MACE-MPA-0 (machine-learned potential) gives monoclinic CoNiAl2 (P2/m) ((010) biaxial strain, ε_∥ = +1.5%, ε_⊥ = 0) an energy relative to the unstrained cell of 5.798 meV/atom and a mean in-plane stress, positive in tension of 4.842 GPa.
MACE-MPA-0 (machine-learned potential) predicts that monoclinic SnSiO4 (P21/c) has a volume of 10.1 Å³ per atom.
PET-OMAD-S (machine-learned potential) predicts that monoclinic Ti2GeSi3 (P2/c) (+1% (001) biaxial strain) has a volume of 14.4 Å³ per atom.
r²SCAN predicts that trigonal GeNb3C3Sn (P3m1) (remark: doubtful: it includes the strain energy of another functional's geometry) has a formation energy of 0.15 eV per atom.
GGA-PBE predicts that tetragonal In4P2AsSb (P-4m2) has a volume of 29.3 Å³ per atom.
HSE06@PBE gives rhombohedral NaLiTaNbO6 (R3) a calculated band gap of 6.16 eV.
HSE06@PBE predicts that monoclinic Al3B5N8 (Cm) (uniaxial [100] strain of +2%) has a calculated band gap of 4.73 eV.
LDA predicts that rhombohedral VNiF (R3m) ((0001) biaxial strain, ε_∥ = -2.25%, ε_⊥ = 0) has a density of states within about 0.2 eV of the Fermi level of 0.928 states/eV per atom and a mean Fermi velocity of 2.710 10⁵ m/s.
GGA-PBE gives tetragonal KSrCl3 (P4/mbm) a formation energy of -2.27 eV per atom.
GGA-PBEsol predicts that rhombohedral RuCo (R-3m) (remark: not the ground state) has a Drude plasma energy (along c) of 7.699 eV, a resistivity times mean free path, ρλ (mean over directions) of 3.937 10⁻¹⁶ Ω m², a resistivity times mean free path, ρλ (in the basal plane) of 3.800 10⁻¹⁶ Ω m² and a resistivity times mean free path, ρλ (along c) of 4.242 10⁻¹⁶ Ω m².
GGA-PBEsol predicts that WNbGe2Si2 (Amm2) has a density of states within about 0.4 eV of the Fermi level of 0.297 states/eV per atom.
r²SCAN gives Ba2SrTi3O9 (P4/mmm) (-1.5% uniaxial strain along [100]) a volume of 12.4 Å³ per atom.